Within DFT (r2SCAN), Ba₃CaO₆Sb₂ (P3̄m1) is found to have an imaginary part of the interband dielectric function at 3 eV of 1.7 and an imaginary part of the interband dielectric function at 5 eV of 1.9.
TiIrGa2 (Cmcm) was studied in DFT (r2SCAN), where its DOS at E_F with SOC equals 0.43 per eV per atom.
Ta3V3Pt2 (Pmm2) was studied in DFT (r2SCAN), where its mean net atomic charge of Ta from Bader analysis equals 0.73 e, its mean net atomic charge of V from Bader analysis equals 0.77 e and its mean net atomic charge of Pt from Bader analysis equals -2.24 e.
Within DFT (r2SCAN), As₄Ni₂Pd₂Ti₂Zr (Pm) is found to have an elastic constant C46 of -1.3 GPa.
NiAu2Ga2 (P21/m) was studied in DFT (r2SCAN), where its mean net atomic charge of Ni from Bader analysis equals -0.12 e, its mean net atomic charge of Au from Bader analysis equals -0.58 e and its mean net atomic charge of Ga from Bader analysis equals 0.63 e.
Within DFT (r2SCAN), PaReAl2 (P21/m) is found to have a CIE L* of 79, a CIELAB a* (+ red, − green) of -2, a color parameter b* of 3 and a C* (CIELAB color) of 3.
In₄LaMg₆ (P6̄m2) was studied in DFT (r2SCAN), where its wavelength of the reflectance dip equals 580 nm and its R at the reflectance dip equals 65 %.
Within DFT (r2SCAN), CuTiZn₆ (P4/mmm) is found to have a reflectivity at 450 nm of 55 %, a reflectivity at 550 nm of 61 %, a reflectivity at 633 nm of 58 % and a reflectivity at 650 nm of 60 %.
C₄HgMnN₄Se₄ (I4̄) was studied in hybrid DFT (HSE06), where its calculated minimum vertical gap between the valence and conduction bands equals 3.46 eV and its calculated SOC-corrected band gap equals 3.19 eV.
Within DFT (r2SCAN), Au₂Ba₈Ge (Cm) is found to have a Ba–Au nearest-neighbor distance of 3.24 Å and a Ba–Ge nearest-neighbor distance of 3.30 Å.
C₁₂H₆N₂S₃ (P1̄) was studied in r2SCAN+rVV10, where its calculated minimum vertical gap between the valence and conduction bands equals 1.98 eV.
Within DFT (r2SCAN), CuPt₁₄Ta (P4/mmm) is found to have a real dielectric function ε_1(633 nm) of -17 and an ε″(633 nm) of 34.
As₄KN₃O₆ (P6/mmm) was studied in DFT (r2SCAN), where its m_e* in the ab plane equals 0.35 m0 and its m_e*[001] equals 0.94 m0.
Within DFT (r2SCAN), IrPdTiZn (I4̄m2) is found to have a modulus of elasticity in shear of 82.2 GPa, a Young's modulus of 218 GPa, a Poisson's ratio of 0.33, a volumetric mass density of 11.9 g/cc, a bulk modulus of 208 GPa and a universal elastic anisotropy index of 1.0.
AgAuLa (Pmma) was studied in DFT (r2SCAN), where its La 5d orbital occupancy per atom equals 2.2, its DOS-weighted average of E − E_F over occupied La 5d states equals -2.40 eV, its La 4f orbital occupancy per atom equals 0.2, its DOS-weighted average of E − E_F over occupied La 4f states equals -2.11 eV, its Ag 4d orbital occupancy per atom equals 9.8 and its DOS-weighted average of E − E_F over occupied Ag 4d states equals -4.90 eV.
Within DFT (r2SCAN), MoRu₄Zr₅ (P4/mmm) is found to have a B_0 of 184 GPa.